DFT results

When oxygen vacancy near the SiO₂/Si(001) interface (0.0 Å into the Si from interface 1, total charge 0, reaction: among the atoms of Si-Si + HCl, a step that breaks Si-Si and Cl-H and forms Si-H, Si-H and Si-Cl) is calculated with r2SCAN+rVV10 (remark: one path at one site in one model; a more direct path may be much lower; not checked against measurements), the transition-state energy, E_TS, with the bare neutral site and HCl in the gas phase as the energy zero is 1.48 eV.